Calculated properties

1. hydroxylated monoclinic HfO2(001), with 7.6 bridging OH per nm², surface Hf atom (bonded to 6 O, and to O of the adsorbate; 1.0 Å below the adsorbate-free surface's top heavy atom) beside the adsorbed product of the step O-Hf(NMe2)3* + H2O → O-Hf(NMe2)2(OH)* + HNMe2 (earlier: Hf(NMe2)4 binds at O-H and loses NMe2 as HNMe2), coverage 0.95 per nm²: r2SCAN+rVV10 (remark: the product may have lower forms) shortest Hf–O bond length 2.02 Å, length of the longest hafnium–oxygen bond 2.32 Å, d(Hf–O_ads) 2.21 Å